Computed values

Within GLLB-SC, SnGe₃SeSTe₂ (Pm) is found to have an effective mass of electrons of 0.38 m_0. An ultrathin sheet of PtS₂ (P-3m1) (2 layers) was studied in LDA (VWN), where its effective mass of electrons equals 0.35 m_0. Within PBE+D3, InGaSe2 (R3m) is found to have an effective mass of electrons of 0.07 m_0. Within rVV10, PbZnO2 (P4mm) (remark: doubtful) is found to have an effective mass of electrons of 0.38 m_0. In3Ga2P2As3 (R3m) was studied in r2SCAN (remark: doubtful: the gap is so narrow that the bands may be inverted), where its effective mass of electrons equals 0.04 m_0. TaCl4 (C2/m) was studied in LDA, where its effective mass of electrons equals 1.98 m_0. La₂ScAlO₆ (Cm) was studied in PBEsol, where its effective mass of electrons equals 0.64 m_0. Ga₂Al₃P₂As₃ (Imm2) was studied in PBE+D3, where its effective mass of electrons equals 0.23 m_0. Al₄In₂WO₁₂ (P1) was studied in TPSS (remark: doubtful), where its effective mass of electrons equals 2.90 m_0. Li4Mg4As3P (P-43m) was studied in PBEsol+D3(BJ), where its effective mass of electrons equals 0.29 m_0. An ultrathin sheet of W₂S₃Se (Cm) (2 layers) was studied in r2SCAN+rVV10 (remark: doubtful), where its effective mass of electrons equals 0.44 m_0. Within vdW-DF-C09, SrCaZnWO6 (Pc) is found to have an effective mass of electrons of 2.00 m_0. rhombohedral MoS₂ was studied in r2SCAN+D3(BJ)-ATM (remark: doubtful), where its effective mass of electrons equals 0.66 m_0. In the lab, MoS2 (P63/mmc) shows an electron mass of 0.85 m_e (approximate, electron-doped surface layer, density of order 1e13 cm-2, ARPES). Li₄Zn₄AsP₃ (P-43m) was studied in r2SCAN, where its effective mass of electrons equals 0.30 m_0. Within PBE+D3(BJ), an ultrathin sheet of As₂Se₃ (P2₁/c) (1 layer) is found to have an effective mass of electrons of 0.94 m_0. Co2O3 (R-3c) was studied in r2SCAN (remark: doubtful), where its effective mass of electrons equals 2.99 m_0. AlGaZnO4 (R3m) was studied in LDA, where its effective mass of electrons equals 0.29 m_0. Within r2SCAN, YSc2InN4 (I4/mmm) is found to have an effective mass of electrons of 0.36 m_0. Within rev-vdW-DF2, GeSb₂Se₂Te₂ (R3m) (remark: doubtful: the gap is so narrow that the bands may be inverted) is found to have an effective mass of electrons of 0.12 m_0. Ga₃Al₃As₂PSb₃ (P31m) was studied in PBE+D3(BJ), where its effective mass of electrons equals 0.15 m_0. Within RPBE, K₂BiAsSnS₆ (P3) is found to have an effective mass of electrons of 0.80 m_0. An ultrathin sheet of alpha-PtO₂ (P-3m1) (2 layers) was studied in r2SCAN, where its effective mass of electrons equals 1.08 m_0. Mg₅Zn₂O₇ (C2/m) was studied in r2SCAN, where its effective mass of electrons equals 0.34 m_0. Ag2P2Te3S3 (Cm) was studied in PBE+D3(BJ), where its effective mass of electrons equals 1.18 m_0.